HfO2 (amorphous, 6.7 surface OH per nm²), surface Hf atom (bonded to 6 O, and to O of the adsorbate; 3.2 Å below the adsorbate-free surface's top heavy atom) beside intact adsorbed HCOOH, coverage = 0.84/nm2 by r2SCAN ΔSCF on r2SCAN+rVV10 geometries (remark: its lab check passed, but had no case like this; one small patch, and a learned potential made the glass; its calibration, in a metal, may not carry over; at best metastable, as a reacted form is lower; less sure for a transition metal in a compound) → Hf 4f7/2 core ionization energy (relative to the vacuum level of the surface with no adsorbate, calibrated using one experimental peak) 20.93 eV